Simulation summary

| Crystal | Space group | Theory | Result |
|---|---|---|---|
| tetragonal Hg3STe2 | I-4m2, No. 119 | DFT-PBEsol | elastic constant C44 18.23 GPa; Poisson's ratio (Hill average) 0.368; longitudinal speed of sound in a polycrystal 2.870 km/s; transverse speed of sound in a polycrystal 1.313 km/s; elastic Debye temperature 139.6 K |
| rhombohedral Se2Zr | R-3m, No. 166 | rev-vdW-DF2 | elastic constant C44 3.13 GPa; Poisson's ratio (Hill average) 0.296 |
| rhombohedral AuCs5P2 | R-3m, No. 166 | DFT-HSE06 | elastic constant C44 3.72 GPa; Poisson's ratio (Hill average) 0.337; longitudinal speed of sound in a polycrystal 2.270 km/s; transverse speed of sound in a polycrystal 1.127 km/s; elastic Debye temperature 111.4 K |
| hexagonal PtZnZr | P-62m, No. 189 | PET-OMAD-S (machine-learned potential) | elastic constant C44 71.49 GPa; highest zone-centre vibration of the computed cell 217.8 cm⁻¹; Poisson's ratio (Hill average) 0.334; longitudinal speed of sound in a polycrystal 4.448 km/s; transverse speed of sound in a polycrystal 2.220 km/s; elastic Debye temperature 288.6 K |